Computed values

| Crystal | Symmetry | Functional | Theoretical minimum direct energy gap [eV] |
|---|---|---|---|
| Hg3SSe5Zn3 | #156 | DFT-HSE06 | 0.611 |